Formula & Space group & System & Functional & Remark & Result \\
\hline
zinc oxide & - & substitutional Au on the Zn site, net spin 1 μB at charge 0 and 0 μB at charge -1 & HISS + one-dimensional multiphonon theory with HSE06 coupling & such values missed their lab check badly, and real capture can be far faster & electron-capture cross section of the 0 charge state at room temperature, direct multiphonon process 1.3e-14 cm² \\
beta-silicon carbide & - & C vacancy defect, net spin 0 μB at charge +2 and 1 μB at charge +1 & DD-r²SCAN + one-dimensional multiphonon theory with HSE06 coupling & from an extrapolated curve; other routes probably dominate; such values missed their lab check badly, and real capture can be far faster & electron-capture cross section of the +2 charge state at room temperature, direct multiphonon process 1.3e-18 cm² \\
monoclinic zirconia & - & substitutional Cu on the Zr site, net spin 1 μB at charge 0 and 0 μB at charge -1 & r²SCAN + one-dimensional multiphonon theory with HSE06 coupling & the spin is unsure; the host also self-traps holes; from an extrapolated curve; such values missed their lab check badly, and real capture can be far faster & hole-capture cross section of the -1 charge state at room temperature, direct multiphonon process 1.7e-15 cm² \\
wurtzite GaN & P63mc & P on N's site next to interstitial F, net spin 1 μB at charge 0 and 0 μB at charge -1 & r²SCAN + one-dimensional multiphonon theory with HSE06 coupling & one charge is never the lowest (negative U); from an extrapolated curve; near or past the s-wave limit, so it only shows fast capture; such values missed their lab check badly, and real capture can be far faster & hole-capture cross section of the -1 charge state at room temperature, direct multiphonon process 3.3e-13 cm² \\
bixbyite indium oxide & - & substitutional Ag on the In site, on the In site with 6 O neighbours at a mean 2.19 Å, net spin 0 μB at charge 0 and 1 μB at charge -1 & HISS + one-dimensional multiphonon theory with HSE06 coupling & depends on where the coupling is taken; such values missed their lab check badly, and real capture can be far faster & electron-capture cross section of the 0 charge state at room temperature, direct multiphonon process 5.2e-19 cm² \\
zinc-blende ZnS & F-43m & Au on Zn's site, net spin 1 μB at charge 0 and 0 μB at charge -1 & DD-r²SCAN + one-dimensional multiphonon theory with HSE06 coupling & from an extrapolated curve; other routes probably dominate; such values missed their lab check badly, and real capture can be far faster & hole-capture cross section of the -1 charge state at room temperature, direct multiphonon process 1.6e-23 cm² \\
rutile titanium dioxide & - & substitutional Ni on the Ti site, net spin 1 μB at charge -1 and 2 μB at charge -2 & HISS + one-dimensional multiphonon theory with HSE06 coupling & depends on the cell's size; such values missed their lab check badly, and real capture can be far faster & electron-capture cross section of the -1 charge state at room temperature, direct multiphonon process 4.4e-20 cm² \\
diamond cubic Si & Fd-3m & Sb on Si's site next to interstitial Si, net spin 0 μB at charge +1 and 1 μB at charge 0, in a metastable form at charge +1 and 0 & DD-r²SCAN + one-dimensional multiphonon theory with HSE06 coupling & from an extrapolated curve; other routes probably dominate; such values missed their lab check badly, and real capture can be far faster & electron-capture cross section of the +1 charge state at room temperature, direct multiphonon process 2.5e-15 cm² \\
zinc telluride & - & H interstitial, net spin 1 μB at charge 0 and 0 μB at charge -1 & DD-r²SCAN + one-dimensional multiphonon theory with HSE06 coupling & one charge is never the lowest (negative U); one vibration describes it poorly; from an extrapolated curve; other routes probably dominate; such values missed their lab check badly, and real capture can be far faster & hole-capture cross section of the -1 charge state at room temperature, direct multiphonon process 7.9e-15 cm² \\
orthorhombic hafnium oxide & Pca2$_{1}$ & substitutional N on the O site, on the O site with 4 Hf neighbours at a mean 2.18 Å, net spin 1 μB at charge 0 and 0 μB at charge -1, in a metastable form at charge 0 & HISS + one-dimensional multiphonon theory with HSE06 coupling & from an extrapolated curve; depends on where the coupling is taken; such values missed their lab check badly, and real capture can be far faster & hole-capture cross section of the -1 charge state at room temperature, direct multiphonon process 8.4e-16 cm² \\
wurtzite AlN & P63mc & Ca on Al's site next to a vacancy of Al, net spin 2 μB at charge +2 and 1 μB at charge +1 & HSE06 + one-dimensional multiphonon theory & the same atoms are lower as another defect; such values missed their lab check badly, and real capture can be far faster & hole-capture cross section of the +1 charge state at room temperature, direct multiphonon process 4.1e-18 cm²; hole-capture cross section of the +1 charge state at 150 K, direct multiphonon process 5.6e-19 cm²; hole-capture cross section of the +1 charge state at 450 K, direct multiphonon process 9.2e-18 cm²; nonradiative hole capture coefficient at room temperature, direct multiphonon emission, for a centre initially in charge state +1 3.8e-11 cm³/s; activation energy of the hole capture cross section near 300 K for charge state +1 0.06 eV \\
monoclinic IGZO & P2/m & pair made of substitutional Al on the Zn site and a Ga vacancy defect, with its cations ordered, net spin 1 μB at charge +1 and 0 μB at charge 0 & r²SCAN + one-dimensional multiphonon theory with HSE06 coupling & one charge is never the lowest (negative U); the spin is unsure; from an extrapolated curve; other routes probably dominate; such values missed their lab check badly, and real capture can be far faster & hole-capture cross section of the 0 charge state at room temperature, direct multiphonon process 3.6e-16 cm² \\
alpha-quartz SiO2 & P3221 & F on O's site next to interstitial H, net spin 1 μB at charge -1 and 0 μB at charge -2 & HSE06 + one-dimensional multiphonon theory & it has rearranged away from the named sites; one charge is never the lowest (negative U); the pair isn't bound at some charges; one vibration describes it poorly; the repulsion is overstated; such values missed their lab check badly, and real capture can be far faster & electron-capture cross section of the -1 charge state at room temperature, direct multiphonon process 3.4e-19 cm²; electron-capture cross section of the -1 charge state at 150 K, direct multiphonon process 1.1e-20 cm²; electron-capture cross section of the -1 charge state at 450 K, direct multiphonon process 1.7e-18 cm²; electron capture coefficient C$_{n}$ at room temperature by direct multiphonon capture, initial charge state -1 5.7e-12 cm³/s; E$_{σ}$ for electron capture near 300 K, initial charge state q = -1 0.11 eV \\
alpha-alumina & R-3c & substitutional Au on the Al site, net spin 1 μB at charge +1 and 2 μB at charge 0 & HSE06 + one-dimensional multiphonon theory & from an extrapolated curve; other routes probably dominate; depends on where the coupling is taken; such values missed their lab check badly, and real capture can be far faster & hole-capture cross section of the 0 charge state at room temperature, direct multiphonon process 3.8e-21 cm²; hole-capture cross section of the 0 charge state at 150 K, direct multiphonon process 3e-21 cm²; hole-capture cross section of the 0 charge state at 450 K, direct multiphonon process 6.7e-21 cm²; nonradiative hole capture coefficient at room temperature, direct multiphonon emission, for a centre initially in charge state 0 3e-14 cm³/s; activation energy of the hole capture cross section near 300 K for charge state 0 0.03 eV \\
sinoite (disilicon dinitride oxide) & - & substitutional Mn on the Si site, net spin 3 μB at charge 0 and 4 μB at charge -1 & DD-r²SCAN + one-dimensional multiphonon theory with HSE06 coupling & other routes probably dominate; such values missed their lab check badly, and real capture can be far faster & hole-capture cross section of the -1 charge state at room temperature, direct multiphonon process 1.6e-18 cm² \\
beta-Si3N4 & P63/m & Ti on Si's site next to a vacancy of N, on the N site with 3 Si neighbours at a mean 1.74 Å, net spin 1 μB at charge -2 and 2 μB at charge -3 & HSE06 + one-dimensional multiphonon theory & the spin is unsure; the repulsion is overstated; such values missed their lab check badly, and real capture can be far faster & electron-capture cross section of the -2 charge state at room temperature, direct multiphonon process 2.6e-21 cm²; electron-capture cross section of the -2 charge state at 150 K, direct multiphonon process 6.9e-23 cm²; electron-capture cross section of the -2 charge state at 450 K, direct multiphonon process 1.5e-20 cm²; electron capture coefficient C$_{n}$ at room temperature by direct multiphonon capture, initial charge state -2 3.6e-14 cm³/s; E$_{σ}$ for electron capture near 300 K, initial charge state q = -2 0.12 eV \\